[r2SCAN+rVV10] SbOF₃ [P1̄, #2]: hole mass (at 17° from a) = 5.5 m_e, hole mass (at 9° from b) = 19 m_e
[r2SCAN+rVV10] AgIn₃P₂Se₂ [P4̄m2, #115]: hole mass (in the ab plane) = 0.58 m_e, hole mass (along c) = 1.2 m_e
[r2SCAN+rVV10] Sr2Cu2Cl7 [C2/m]: hole mass (at 24° from the normal to the ab plane) = 1.4 m_e, hole mass (along b) = 7.2 m_e, hole mass (at 9° from [10−1]) = 7.7 m_e
[r2SCAN] CuBeAsO₄ [I4̄, #82]: hole mass (in the ab plane) = 6.5 m_e, hole mass (along c) = 13 m_e
[r2SCAN] RbZn₄AsP₂ [P4/mmm, #123]: hole mass (in the ab plane) = 0.38 m_e, hole mass (along c) = 24 m_e
[r2SCAN] Dy3Si3O10F [P21/c]: hole mass (along b) = 3.1 m_e, hole mass (at 9° from [10−1]) = 21 m_e
[r2SCAN+rVV10] Pu₂O₂BrCl [P4mm, #99]: hole mass (along c) = 12 m_e
[r2SCAN+rVV10] RbLi₂(NH₂)₃ [Cmcm, #63]: hole mass (along c) = 0.76 m_e, hole mass (along b) = 8.1 m_e, hole mass (along a) = 19 m_e
[r2SCAN+rVV10] C18H13BrSe [P-1]: hole mass (at 19° from [1−1−1]) = 10 m_e, hole mass (at 19° from the normal to the bc plane) = 32 m_e, hole mass (at 12° from [1−11]) = 39 m_e
[r2SCAN] gold iridium sulfide (AuIrS₂) [R3̄m, #166]: hole mass (in the ab plane) = 0.96 m_e, hole mass (along c) = 0.47 m_e
[r2SCAN] Cu₁₀Zn₂Sb₄S₁₃ [I4̄2m, #121]: hole mass (in the ab plane) = 1.8 m_e, hole mass (along c) = 3.2 m_e
[r2SCAN+rVV10] C₄H₁₂O₃Si [P2₁/c, #14]: hole mass (at 4° from the normal to the ab plane) = 7.2 m_e, hole mass (along b) = 11 m_e, hole mass (at 4° from a) = 20 m_e